Simulation summary

alpha-aluminium oxide (R-3c), Mo_Al, total magnetic moment 0 μB for q = -3 and 1 μB for q = -4, metastable configuration at q = -3 by HSE06 hybrid DFT (remark: a lower electronic state was found; an unsure charge correction) -> generalized coordinate change ΔQ, charge states -3/-4 1.15 amu^½ Å, largest atom displacement on changing charge state, -3/-4 0.09 angstrom
bixbyite In2O3 (Ia-3), Re on In's site, on the In site with 6 O neighbours at a mean 2.19 Å, net spin 1 μB at charge +3 and 2 μB at charge +2 by HSE06 hybrid DFT -> generalized coordinate change ΔQ, charge states +3/+2 2.19 amu^½ Å, largest atom displacement on changing charge state, +3/+2 0.18 angstrom
aluminum nitride, Ga_Al-v_N associate, net magnetization 1 μB (q = +2), 0 μB (q = +1) by HISS -> generalized coordinate change ΔQ, charge states +2/+1 3.14 amu^½ Å, largest atom displacement on changing charge state, +2/+1 0.39 angstrom
cubic Y2O3 (Ia-3), Hf on Y's site, on the Y site with 6 O neighbours at a mean 2.28 Å, net spin 0 μB at charge +1 and 1 μB at charge 0, in a metastable form at charge +1 by r2SCAN meta-GGA -> generalized coordinate change ΔQ, charge states +1/0 2.79 amu^½ Å, largest atom displacement on changing charge state, +1/0 0.14 angstrom
4H-SiC (P63mc), S on C's site next to a vacancy of Si, on the hexagonal site of Si and the quasi-cubic site of C, net spin 1 μB at charge +1 and 2 μB at charge 0 by r2SCAN meta-GGA (remark: the spin is unsure; may be a broken-symmetry spin state) -> generalized coordinate change ΔQ, charge states +1/0 0.76 amu^½ Å, largest atom displacement on changing charge state, +1/0 0.09 angstrom
monoclinic hafnium dioxide, Lu_Hf-Lu_Hf associate, total magnetic moment 0 μB for q = 0 and 1 μB for q = -1, metastable configuration at q = -1 by HSE06 hybrid DFT (remark: one charge is never the lowest (negative U)) -> generalized coordinate change ΔQ, charge states 0/-1 7.69 amu^½ Å, largest atom displacement on changing charge state, 0/-1 1.52 angstrom
gallium(III) nitride, Cd_Ga-Cd_Ga associate, net magnetization 2 μB (q = 0), 1 μB (q = -1) by r2SCAN meta-GGA -> generalized coordinate change ΔQ, charge states 0/-1 0.50 amu^½ Å, largest atom displacement on changing charge state, 0/-1 0.03 angstrom
anatase (titania), Co_Ti, total magnetic moment 3 μB for q = 0 and 4 μB for q = -1, metastable configuration at q = 0 by HISS (remark: the same atoms are lower as another defect) -> generalized coordinate change ΔQ, charge states 0/-1 2.04 amu^½ Å, largest atom displacement on changing charge state, 0/-1 0.19 angstrom